PBEsol run on RhSi [Pnma], interstitial Si (remark: the same calculation in r2SCAN missed its lab check on diffusion in compounds; a lower path may exist) finished: a-axis diffusion barrier = 1.46 eV, diffusion activation energy Q along the a axis, defect formation plus migration, stoichiometric composition at 300 °C = 4.53 eV
optB86b-vdW on r2SCAN geometries run on TiSi₂ [Fddd, no. 70], Fe diffusion via vacancies, on the Ti sublattice, in a pair with one Ti vacancy, cell setting with a < b < c (remark: not checked against measurements; an upper bound; a lower path may be missing; activation energies built on it missed their lab check) finished: migration barrier Em (∥ [11̄0]) = 3.73 eV, upper estimate of the hopping barrier for two-dimensional migration within the (001) plane = 3.98 eV, upper limit on the migration energy for diffusion in all three dimensions = 4.03 eV, peak energy of the highest impurity–vacancy exchange step, measured from the most strongly bound impurity–vacancy pair = 3.57 eV